Calculated properties

Formula, Space group, Case, Functional, Result, observed
NiAs-type barium monoxide, #194, "bromine-for-oxygen substitution, with 6.25% bromine", HSE06, computed widest band gap in the vicinity of the Fermi level 3.713 eV; computed ε(lowest unoccupied) − ε(highest occupied) 0.000 eV, undoped BaO (Fm-3m): band gap = 3.9 eV
ScRu4Sn6, #121, "(100) slab, thickness t = 10.2 Å", r2SCAN, WF 4.27 eV, -
NiAs-type IrSn, -, "antimony-for-iridium substitution, with 5.56% antimony", PBEsol, DOS within ~0.4 eV of EF 0.460 states/eV per atom, -
Co2AgZn9, P4/mmm, "neutral Ag-on-Co antisite, 48-atom cell, from the pure elements", r2SCAN, formation energy E_f 0.12 eV, -